Computed values

* Zn2AsBr (I-42d, no. 122): optPBE-vdW softest optical mode frequency at q = 0 (negative if unstable) 29.97 cm^-1